First-principles data

r2SCAN+rVV10//rev-vdW-DF2 predicts that the reaction Ru(CH3)Cp(CO)2* → RuCp(CO)2* + CH3* on Ru(0001) precovered with 6.3 CH3 per nm² (periodic surface cell of 1.59 square nanometres) (remark: the same calculation in rev-vdW-DF2 missed its lab check on clean surfaces' barriers; the layer rearranges into a higher form than its reference, and a lower one may exist; the search may have missed a lower arrangement of the layer) has a reaction barrier measured from the adsorbed reactant of 0.82 eV and a change in transition-state energy from the clean surface, with both energies relative to the gas of 2.11 eV. optB88-vdW//rev-vdW-DF2 gives the reaction Rh(C2H4)2(acac)* → Rh(C2H4)(acac)* + C2H4* on Rh(211) precovered with 5.6 CH3 per nm² (1.78 nm² cell, acac: acetylacetonate) (remark: the same calculation in rev-vdW-DF2 missed its lab check on clean surfaces' barriers; DFT didn't follow the whole path) a reaction barrier measured from the adsorbed reactant of 0.31 eV and an apparent activation barrier, referenced to the gas-phase reactant of -0.75 eV. RPBE//rev-vdW-DF2 predicts that the decomposition of surface-bound CHC(CF3)O to surface-bound CC(CF3)O and hydrogen adatom on Ir(100) has a reaction barrier measured from the adsorbed reactant of 0.88 eV. optB88-vdW//rev-vdW-DF2 predicts that the bond-breaking step that turns adsorbed CH3CCC into adsorbed CH2CCC plus hydrogen adatom on Co/Si-terminated CoSi2(110) (remark: the same calculation in rev-vdW-DF2 missed its lab check) has a reaction barrier measured from the adsorbed reactant of 0.73 eV. RPBE//rev-vdW-DF2 gives the reaction Cu(hfac)(cod)* → Cu(cyclo[CH2CH2CHCHCH2CHCHCH])(hfac)* + H* on Al/Cu-terminated θ-CuAl2(101) (cod: 1,5-cyclooctadiene, hfac: hexafluoroacetylacetonate) (remark: it probably has a faster way to split; further bonds break past the saddle) a reaction barrier measured from the adsorbed reactant of 1.47 eV and an apparent activation barrier, referenced to the gas-phase reactant of 1.22 eV. optB88-vdW//rev-vdW-DF2 predicts that NH3* dissociation to NH2* and H* on the Mo(321) surface at a Cp precoverage of 2.4 nm⁻² (periodic surface cell of 1.67 square nanometres) (remark: the same calculation in rev-vdW-DF2 missed its lab check on clean surfaces' barriers; the layer has a lower arrangement that the search missed) has a reaction barrier measured from the adsorbed reactant of 0.75 eV. optB88-vdW//rev-vdW-DF2 gives loss of one H atom from adsorbed CH2 to the surface, forming CH* and H*, on Al-terminated NiAl(100) (remark: the same calculation in rev-vdW-DF2 missed its lab check) a reaction barrier measured from the adsorbed reactant of 1.67 eV. rev-vdW-DF2 gives amidinate ligand loss from Al(CH3CH(CH2)CH3)(Me-amd)* to give Al(CH3CH(CH2)CH3)* and Me-amd* on Al/Ru-terminated RuAl(110) (Me-amd: N,N'-dimethylacetamidinate) (remark: this method missed its lab check) a reaction barrier measured from the adsorbed reactant of 0.26 eV. RPBE//rev-vdW-DF2 gives the TiSi2(131) surface step SiH2I2(ad) → SiHI2(ad) + H(ad) (Strukturbericht C54, Si/Ti-terminated, cell edges a < b < c) (remark: an adsorbate has partly split; it probably has a faster way to split) a reaction barrier measured from the adsorbed reactant of 0.37 eV.